Calculated properties

formula	symmetry	functional	bulk modulus [GPa]
MoNiTa2	P4/mmm	HSE06	230
Au3PbSr2	R-3m	HSE06	56